Simulation summary

LAK + Landauer transport run on Si at the bcc Mo Σ5(001) twist boundary, substituting for Mo, 2.01 solute atoms per nm² (remark: the same calculation in r2SCAN missed its lab check on pure metals' clean boundaries; may not be converged) finished: specific resistance added to the clean boundary's = -0.030 fΩ m², specific resistance = 1.16 fΩ m², mean electron reflection probability = 58.2 %, Landauer conductance per area = 0.5001 ×10¹⁵ S/m²
PBEsol + SOC + Landauer transport run on S at the Σ3 (111)[1-10] symmetric tilt grain boundary (coherent twin) in fcc Ir, substituting for Ir, 1.3 solute atoms per nm² (remark: the same calculation in r2SCAN missed its lab check on pure metals' clean boundaries; may not be converged) finished: specific resistance added to the clean boundary's = 0.116 fΩ m², specific resistance = 0.253 fΩ m², mean electron reflection probability = 31.5 %, Landauer conductance per area = 1.243 ×10¹⁵ S/m²
r2SCAN + Landauer transport run on Mg-doped Σ9 (221)[1-10] symmetric tilt grain boundary in fcc Cu, substituting for Cu, 1.3 solute atoms per nm² (remark: this method missed its lab check on pure metals' clean boundaries; may not be converged) finished: specific resistance added to the clean boundary's = -0.009 fΩ m², specific resistance = 0.240 fΩ m², mean electron reflection probability = 21.5 %, Landauer conductance per area = 0.8947 ×10¹⁵ S/m²
PBEsol + Landauer transport run on interstitially dissolved O at the Σ3 (112)[1-10] symmetric tilt grain boundary in CsCl-type RuAl, 4.59 solute atoms per nm² (remark: the same calculation in r2SCAN missed its lab check on pure metals' clean boundaries) finished: specific resistance added to the clean boundary's = 0.556 fΩ m², specific resistance = 1.18 fΩ m², mean electron reflection probability = 61.7 %, Landauer conductance per area = 0.5238 ×10¹⁵ S/m²
LAK + Landauer transport run on Ni solute at the (10-11)[1-210] STGB in hcp Ru, substituting for Ru, 2.53 solute atoms per nm² (remark: the same calculation in r2SCAN missed its lab check on pure metals' clean boundaries; may not be converged) finished: specific resistance added to the clean boundary's = 0.095 fΩ m², specific resistance = 0.383 fΩ m², mean electron reflection probability = 38.4 %, Landauer conductance per area = 1.002 ×10¹⁵ S/m²
PBEsol + Landauer transport run on O-decorated Σ7(321)/[-111] STGB in fcc-Rh, interstitial, 1.23 solute atoms per nm² (remark: the same calculation in r2SCAN missed its lab check on pure metals' clean boundaries; may not be converged) finished: specific resistance added to the clean boundary's = -0.030 fΩ m², specific resistance = 0.476 fΩ m², mean electron reflection probability = 52.2 %, Landauer conductance per area = 1.096 ×10¹⁵ S/m²
LAK + Landauer transport run on Cu substituting for Al at the asymmetric 31° grain boundary (-5 -3 4)/(-3 2 1) in θ-CuAl2, lowest arrangement found, 7.25 antisite atoms per nm² (remark: the same calculation in r2SCAN missed its lab check on pure metals' clean boundaries; includes any change in the boundary's own structure; may depend on the cell's size) finished: specific resistance added to the clean boundary's = 0.353 fΩ m²
PBEsol + Landauer transport run on C at the asymmetric 61.9° grain boundary (1 -5 5)/(-7 -1 1) (Σ17) in fluorite CoSi2, lowest arrangement found, 3.96 solute atoms per nm² (remark: the same calculation in r2SCAN missed its lab check on pure metals' clean boundaries; a lower structure may exist; may not be converged) finished: specific resistance added to the clean boundary's = -0.85 fΩ m², specific resistance = 2.01 fΩ m², mean electron reflection probability (incident from the (1 -5 5) grain) = 61.9 %, mean electron reflection probability (incident from the (-7 -1 1) grain) = 61.7 %, Landauer conductance per area = 0.3070 ×10¹⁵ S/m²
PBEsol + Landauer transport run on Si substituting for Al at the Σ11 (113)[1-10] symmetric tilt grain boundary in L12 Al3Sc, 1.81 solute atoms per nm² (remark: the same calculation in r2SCAN missed its lab check on pure metals' clean boundaries; may not be converged) finished: specific resistance added to the clean boundary's = -0.010 fΩ m², specific resistance = 1.71 fΩ m², mean electron reflection probability = 49.5 %, Landauer conductance per area = 0.2903 ×10¹⁵ S/m²
PBEsol + Landauer transport run on Cl substituting for Al at the Σ9 (221)[1-10] symmetric tilt grain boundary in CsCl-type NiAl, 1.35 solute atoms per nm² (remark: the same calculation in r2SCAN missed its lab check on pure metals' clean boundaries; a lower structure may exist; may not be converged) finished: specific resistance added to the clean boundary's = 0.030 fΩ m², specific resistance = 1.09 fΩ m², mean electron reflection probability = 53.7 %, Landauer conductance per area = 0.4925 ×10¹⁵ S/m²
LAK + Landauer transport run on O at the Σ3 STGB (boundary plane (111), tilt axis [1-10]) in bcc W, interstitial, 2.87 solute atoms per nm² (remark: the same calculation in r2SCAN missed its lab check on pure metals' clean boundaries; the functionals differ widely on the added resistance; may not be converged) finished: specific resistance added to the clean boundary's = -0.19 fΩ m², specific resistance = 1.49 fΩ m², mean electron reflection probability = 52.3 %, Landauer conductance per area = 0.3516 ×10¹⁵ S/m²
LAK + Landauer transport run on interstitial O at the (112)[1-10] symmetric tilt grain boundary in C11b MoSi2, 1.22 solute atoms per nm² (remark: the same calculation in r2SCAN missed its lab check on pure metals' clean boundaries; may not be converged; sensitive to the cell, as the crystal has few channels) finished: specific resistance added to the clean boundary's = 11.8 fΩ m², specific resistance = 28.1 fΩ m², mean electron reflection probability = 76.6 %, Landauer conductance per area = 0.02721 ×10¹⁵ S/m²
r2SCAN + Landauer transport run on S substituting for Ni at the (111) twin boundary in MnP-type NiSi, 2.63 solute atoms per nm² (remark: this method missed its lab check on pure metals' clean boundaries; may not be converged) finished: specific resistance added to the clean boundary's = 0.25 fΩ m², specific resistance = 1.81 fΩ m², mean electron reflection probability = 52.5 %, Landauer conductance per area = 0.2907 ×10¹⁵ S/m²